Simulation summary

Calculations on monoclinic CdO6Si2Sn [C2/c] with r2SCAN yield a minimum first-shell distance around Cd of 2.264 angstrom and a maximum first-shell Cd–neighbour separation r_max of 2.426 angstrom.

With PBE+D3(BJ), we obtain for monoclinic CaCd2Cl8Mg [P2/m] a minimum first-shell distance around Cd of 2.642 angstrom and a maximum first-shell Cd–neighbour separation r_max of 2.677 angstrom.

Calculations on monoclinic CdPb5Te6 [C2/m] with PBEsol yield a minimum first-shell distance around Cd of 3.052 angstrom and a maximum first-shell Cd–neighbour separation r_max of 3.078 angstrom.

With PBEsol, we obtain for monoclinic Cd2S3SeSn2 [Cm] a minimum first-shell distance around Cd of 2.619 angstrom and a maximum first-shell Cd–neighbour separation r_max of 2.838 angstrom.

With r2SCAN, we obtain for monoclinic Cd2MgO6Zn3 [Cm] a minimum first-shell distance around Cd of 2.177 angstrom and a maximum first-shell Cd–neighbour separation r_max of 2.214 angstrom.

With PBEsol, we obtain for monoclinic CdS2Zn [Pm] a minimum first-shell distance around Cd of 2.470 angstrom and a maximum first-shell Cd–neighbour separation r_max of 2.534 angstrom.

With PBEsol, we obtain for monoclinic CdPbS4Sn2 [C2/m] a minimum first-shell distance around Cd of 2.732 angstrom and a maximum first-shell Cd–neighbour separation r_max of 2.760 angstrom.

With PBEsol, we obtain for H2CdGeO4 [Pm] (-1% biaxial strain in the (001) plane) (remark: doubtful) a minimum first-shell distance around Cd of 2.207 angstrom.

With PBEsol, we obtain for monoclinic Cd2CoMgO4 [Cm] a minimum first-shell distance around Cd of 2.148 angstrom and a maximum first-shell Cd–neighbour separation r_max of 2.247 angstrom.

With r2SCAN, we obtain for Mg6CdZnO8 [P2/m] a minimum first-shell distance around Cd of 2.268 angstrom and a maximum first-shell Cd–neighbour separation r_max of 2.280 angstrom.

With r2SCAN, we obtain for Cd3ZnS3Se [Pm] a minimum first-shell distance around Cd of 2.533 angstrom and a maximum first-shell Cd–neighbour separation r_max of 2.665 angstrom.

Calculations on monoclinic CdPTe3 [C2/m] with PBE+D3(BJ) yield a minimum first-shell distance around Cd of 2.999 angstrom and a maximum first-shell Cd–neighbour separation r_max of 3.019 angstrom.

With PBEsol, we obtain for Au10CdSn [C2] a minimum first-shell distance around Cd of 2.855 angstrom and a maximum first-shell Cd–neighbour separation r_max of 2.952 angstrom.

With PBEsol, we obtain for Mg5CdO6 [C2/m] a minimum first-shell distance around Cd of 2.256 angstrom and a maximum first-shell Cd–neighbour separation r_max of 2.285 angstrom.

Calculations on monoclinic CdO6Zn5 [Cm] with PBE yield a minimum first-shell distance around Cd of 2.175 angstrom and a maximum first-shell Cd–neighbour separation r_max of 2.227 angstrom.

With PBEsol, we obtain for monoclinic CdMnSeTe [Cm] a minimum first-shell distance around Cd of 2.642 angstrom and a maximum first-shell Cd–neighbour separation r_max of 2.806 angstrom.